single Cs atom on free-standing monolayer 1H-MoSe$_{2}$ with one Se of the top layer substituted by O, adsorption minimum, atom coming from beneath the sheet
functional: r2SCAN+rVV10
remark: the spin state depends on the k-mesh
Hirshfeld spin moment of Cs: 0.00 μB
M$_{tot}$: 1 μB